Calculated properties

We ran DFT-LDA on Hf4Zr4CN (space group C2/m) and found that its density of states within about 0.4 eV of the Fermi level is 0.849 states/eV per atom.